## Sc–Te pair (neutral atoms, isolated), lowest-energy state found, classical scattering from the repulsive branch, Sc incident on Te at rest, as a function of laboratory energy
scalar-relativistic r2SCAN results
remark: not checked against measurements
nuclear stopping cross-section S_n(E) at E = 135 eV: 252 eV Å²
nuclear stopping cross-section S_n(E) at E = 406 eV: 453 eV Å²
nuclear stopping cross-section S_n(E) at E = 1352 eV: 761 eV Å²
nuclear stopping cross-section S_n(E) at E = 4057 eV: 1150 eV Å²

## an isolated pair of neutral H and Au atoms, lowest electronic state found, classical scattering by the repulsive part of the potential, Au striking H at rest, by laboratory energy
scalar-relativistic r2SCAN results
remark: not checked against measurements
nuclear stopping cross-section S_n(E) at E = 19640 eV: 232 eV Å²
nuclear stopping cross-section S_n(E) at E = 58921 eV: 356 eV Å²
nuclear stopping cross-section S_n(E) at E = 196403 eV: 468 eV Å²
nuclear stopping cross-section S_n(E) at E = 589210 eV: 518 eV Å²

## H–Y pair (neutral atoms, isolated), lowest-energy state found, classical scattering from the repulsive branch, Y incident on H at rest, as a function of laboratory energy
scalar-relativistic r2SCAN results
remark: not checked against measurements
nuclear stopping cross-section S_n(E) at E = 8920 eV: 220 eV Å²
nuclear stopping cross-section S_n(E) at E = 26760 eV: 292 eV Å²
nuclear stopping cross-section S_n(E) at E = 89200 eV: 318 eV Å²
nuclear stopping cross-section S_n(E) at E = 267601 eV: 300 eV Å²

## Sn–Lu pair (neutral atoms, isolated), lowest-energy state found, classical scattering from the repulsive branch, Lu incident on Sn at rest, as a function of laboratory energy
scalar-relativistic r2SCAN results
remark: not checked against measurements
nuclear stopping cross-section S_n(E) at E = 247 eV: 655 eV Å²
nuclear stopping cross-section S_n(E) at E = 742 eV: 1250 eV Å²
nuclear stopping cross-section S_n(E) at E = 2474 eV: 2390 eV Å²
nuclear stopping cross-section S_n(E) at E = 7422 eV: 4050 eV Å²

## Si–Zn pair (neutral atoms, isolated), lowest-energy state found, classical scattering from the repulsive branch, Zn incident on Si at rest, as a function of laboratory energy
scalar-relativistic r2SCAN results
remark: not checked against measurements
nuclear stopping cross-section S_n(E) at E = 333 eV: 417 eV Å²
nuclear stopping cross-section S_n(E) at E = 998 eV: 746 eV Å²
nuclear stopping cross-section S_n(E) at E = 3328 eV: 1260 eV Å²
nuclear stopping cross-section S_n(E) at E = 9984 eV: 1750 eV Å²

## an isolated pair of neutral Co and Mo atoms, lowest electronic state found, classical scattering by the repulsive part of the potential, Co striking Mo at rest, by laboratory energy
scalar-relativistic r2SCAN results
remark: not checked against measurements
nuclear stopping cross-section S_n(E) at E = 161 eV: 273 eV Å²
nuclear stopping cross-section S_n(E) at E = 484 eV: 535 eV Å²
nuclear stopping cross-section S_n(E) at E = 1614 eV: 1030 eV Å²
nuclear stopping cross-section S_n(E) at E = 4843 eV: 1660 eV Å²

## Mg–Re pair (neutral atoms, isolated), lowest-energy state found, classical scattering from the repulsive branch, Mg incident on Re at rest, as a function of laboratory energy
scalar-relativistic r2SCAN results
remark: not checked against measurements
nuclear stopping cross-section S_n(E) at E = 113 eV: 88.2 eV Å²
nuclear stopping cross-section S_n(E) at E = 339 eV: 158 eV Å²
nuclear stopping cross-section S_n(E) at E = 1131 eV: 268 eV Å²
nuclear stopping cross-section S_n(E) at E = 3392 eV: 406 eV Å²

## V–Hg pair (neutral atoms, isolated), lowest-energy state found, classical scattering from the repulsive branch, V incident on Hg at rest, as a function of laboratory energy
scalar-relativistic r2SCAN results
remark: not checked against measurements
nuclear stopping cross-section S_n(E) at E = 125 eV: 187 eV Å²
nuclear stopping cross-section S_n(E) at E = 376 eV: 348 eV Å²
nuclear stopping cross-section S_n(E) at E = 1254 eV: 648 eV Å²
nuclear stopping cross-section S_n(E) at E = 3762 eV: 1050 eV Å²